Formula; Space group; Case; Functional; Remark; Result
InAl2B2As5; No. 1; P1 ordering, 50% unlike pairs; MS-PBEl; doubtful: it includes the strain energy of another functional's geometry; E_f -0.11 eV per atom
SrNiSn2Ge; No. 107; -; r²SCAN; -; bulk modulus K 70 GPa